Simulation summary

We ran DFT (PBE) on the (11$\bar{2}$0) Al$_4$PAs$_2$Sb surface (space group R3m, No. 160) (thickness t = 8.2 Å) and found that its ionization potential (IP) is 5.16 eV. We ran vdW-DF-cx on the (010) TiPdSi$_2$ surface (space group P2$_1$/m, No. 11) (thickness t = 3.5 Å) and found that its work function Φ is 4.40 eV. We ran HSE06@PBE on the neutral Si$_{\mathrm{Sn}}$ defect (site 1 of 2) in a sheet of Sn$_3$SiS$_8$ (24-atom simulation cell) and found that its calculated max. energy gap near E$_F$ is 2.034 eV and its calculated energy of the lowest unoccupied state relative to the highest occupied state is 2.034 eV. When a sheet of SnBiSbS$_4$ (space group R3m, No. 160) (1-layer) is calculated with DFT-LDA (remark: doubtful), the ionization potential (IP) is 5.74 eV. When AuCu2Al (space group Pmmm) is calculated with MACE-MPA-0 (machine-learned potential), the K$_0$ is 124 GPa. When the (111) diamond cubic silicon surface (hydrogen-terminated film, 6.3 Å thick) is calculated with DFT-LDA, the surface formation energy with respect to the bulk and H$_2$ molecules is 0.111 J/m2. We ran vdW-DF2 on a sheet of BiCrS$_2$Br$_2$ (space group Pmm2, No. 25) (1-layer) and found that its spin polarization P close to the Fermi level is 99.95 % and its largest on-site spin moment is 3.141 μ_B. We ran DFT (PBEsol) on the neutral v$_{\mathrm{Se}}$ defect in a sheet of Ge$_2$SSe (32-atom simulation cell) (remark: doubtful) and found that its ionization potential (IP) is 4.56 eV. We ran DFT (PBEsol) on Ni$_2$AlAs (space group Pmn2$_1$, No. 31) and found that its DOS within ~0.2 eV of E$_F$ is 0.317 states/eV per atom. When the (111) surface of PbF2 (space group Fm-3m) (10.4 Å film) is calculated with PW91 (remark: doubtful: it includes the strain energy of another functional's geometry), the γ$_{surf}$ is 0.21 J/m2. When the (11$\bar{2}$0) SnSi$_2$Ge$_3$ surface (space group P3m1, No. 156) (hydrogen-terminated film, 8.2 Å thick) is calculated with DFT (PBE), the ionization potential (IP) is 4.59 eV. We ran PET-MAD-S 1.6 (machine-learned potential) on K$_4$PtPd (space group R$\bar{3}$m, No. 166) and found that its V/N is 36.6 Å³ per atom. We ran DFT (PBE) on the C$_{\mathrm{N}}$ defect (site 3 of 4) in Sc$_4$In$_3$N$_7$ (space group C2/m, No. 12) (on 1 of 14 sublattice sites) and found that its calculated max. energy gap near E$_F$ is 1.245 eV and its calculated energy of the lowest unoccupied state relative to the highest occupied state is 0.000 eV. When K2MnTe2 (space group C2/c) is calculated with DFT (PBE), the largest on-site spin moment is 4.210 μ_B. We ran RPBE on a (100) film of ZrTiSi2 (about 7 Å thick (on the ordered crystal's own axes)) and found that its calculated bandgap is 0.00 eV. When the neutral v$_{\mathrm{Al}}$ defect in SbAlSe$_3$ (space group P3m1, No. 156) (35-atom simulation cell) is calculated with PBE+D3(BJ) (remark: doubtful: the moment doesn't fit the electron count, so bands are partly filled on this k-mesh), the total magnetic moment per cell is 0.753 μ_B and the largest on-site spin moment is 0.035 μ_B. As measured, Al0.5In0.5N (alloy, wurtzite, P63mc) has an optical gap of 2.56 eV (film, sputtered on sapphire, degenerate n-type 10^20-10^21 cm-3, Burstein-Moss shifted). We ran PBE0@PBE on InAlN2 (space group P3m1) and found that its calculated E$_g$ (direct) is 2.707 eV. When the neutral v$_{\mathrm{O}}$ defect (site 3 of 4) in Sn$_2$GeSiO$_8$ (space group Cmm2, No. 35) (24-atom simulation cell) is calculated with HSE06@PBE, the calculated max. energy gap near E$_F$ is 2.518 eV and the calculated energy of the lowest unoccupied state relative to the highest occupied state is 2.518 eV. We ran PBE+D3(BJ) on a sheet of Y$_2$C$_2$IBr (space group Cm, No. 8) (1-layer) and found that its average nearest-neighbor distance is 2.211 Å, its thickness excluding van der Waals radii is 6.822 Å, its lattice constant a is 3.813 Å and its b-axis length is 7.062 Å. We ran DFT (PBEsol) on the (100) surface of Hf2GaSi (space group Pmn21) (5.6 Å film) and found that its γ$_{surf}$ is 2.16 J/m2. We ran DFT-LDA on the (10$\bar{1}$0) 4H-germanium surface (hydrogen-terminated film, 10.4 Å thick) and found that its ionization potential (IP) is 4.29 eV. We ran PET-OMat-S (machine-learned potential) on the As$_{\mathrm{Ge}}$ defect (next to 1 Ge and 3 Si) in Ge$_3$Si (space group P6$_3$mc, No. 186) ((0001)-oriented, in-plane biaxial strain of -1.6%, 1 of 24 sites doped) and found that its substitution energy is 0.28 eV. When CdMg2Zn2O5 (space group Cm) is calculated with DFT (PBE), the conduction-band effective mass is 0.22 m_e. When the (11$\bar{2}$0) K$_4$ZnP$_2$ surface (space group R$\bar{3}$m, No. 166) (thickness t = 11.3 Å) is calculated with PBE+D3, the ionization potential (IP) is 2.70 eV. When the Al$_{\mathrm{Si}}$ defect in PbSiC$_2$ (space group P$\bar{4}$m2, No. 115) (on 1 of 8 sublattice sites) is calculated with MACE-MPA-0 (machine-learned potential), the substitution energy is 0.83 eV. When TiSiN$_2$O (space group Cc, No. 9) is calculated with HSE06 hybrid DFT, the calculated bandgap is 3.80 eV. We ran DFT (PBEsol) on the (010) Li$_2$Ga surface (space group Cmcm, No. 63) (thickness t = 14.0 Å) and found that its DOS within ~0.2 eV of E$_F$ is 0.385 states/eV per atom. When a (11-20) film of TlPb (parent-cubic {110} orientation, thickness of about 10 Å, with replacement of the outermost lead by indium) is calculated with DFT (PBEsol), the DOS within ~0.2 eV of E$_F$ is 0.496 states/eV per atom. When the neutral v$_{\mathrm{Ga}}$ defect (site 3 of 3) in a sheet of gallium telluride (36-atom simulation cell) is calculated with DFT (PBE), the work function Φ is 5.10 eV. When Ge substituting for Si in SrAg2Si2 (space group I4/mmm) (1 in 10) is calculated with DFT (PBE), the substitution energy is -0.10 eV. When the (110) TiNbGe$_2$Si$_2$ surface (space group F222, No. 22) (thickness t = 8.5 Å) is calculated with DFT (PBEsol), the DOS within ~0.2 eV of E$_F$ is 0.601 states/eV per atom. When the (100) surface of Cs4PF (space group Pmn21) (8.5 Å film) is calculated with DFT (PBEsol) (remark: doubtful), the DOS within ~0.2 eV of E$_F$ is 0.429 states/eV per atom.